Computed values

amorphous In-Ga oxide (In:Ga = 1:2), Ga atom (bonded to 4 O; to 5 O without the defect; 3.17 Å from the defect) at an O vacancy holding one H (charge -1; as H on metal; the missing O was bonded to 2 In and 1 Ga; nearest metals Ga at 1.6 Å, In at 2.4 Å, In at 2.5 Å, Ga at 3.2 Å and Ga at 3.4 Å) by HSE06 on r²SCAN geometries (remark: such values missed their lab check; a learned potential made the glass; metals trap two of the electrons, and in HSE06 such forms are almost never as stable as charge +1; includes a lasting rearrangement of the glass) -> ⁷¹Ga QCC (C_Q) -30.9 MHz
a-Ga₂O₃, Ga atom (bonded to 5 O; 3.13 Å from the defect) at an O vacancy (charge 0; the missing O was bonded to 4 Ga; nearest metals Ga at 2.0 Å, Ga at 2.1 Å, Ga at 2.3 Å, Ga at 2.3 Å and Ga at 3.1 Å) by r2SCAN meta-GGA (remark: such values missed their lab check; a learned potential made the glass) -> ⁷¹Ga QCC (C_Q) 17.4 MHz, quadrupolar asymmetry parameter η_Q 0.89
amorphous In-Ga-Zn oxide (In:Ga:Zn = 2:3:1), Ga atom (bonded to 4 O; 2.71 Å from the defect) at interstitial H (charge -1; as a hydroxyl; nearest metals Ga at 2.3 Å, Ga at 2.3 Å, Ga at 2.7 Å, In at 2.8 Å and In at 2.9 Å) by HSE06 on r²SCAN geometries (remark: such values missed their lab check; a learned potential made the glass; metals trap two of the electrons, and in HSE06 such forms are almost never as stable as charge +1; the sign means little, as η is near 1) -> ⁷¹Ga QCC (C_Q) -12.8 MHz
amorphous Ga-Zn oxide (Ga:Zn = 2:1), Ga atom (bonded to 4 O at 1.80 to 1.91 Å), defect-free, quenched sample 4 by r²SCAN with semicore states (remark: such values missed their lab check; a learned potential made the glass) -> ⁷¹Ga QCC (C_Q) 18.6 MHz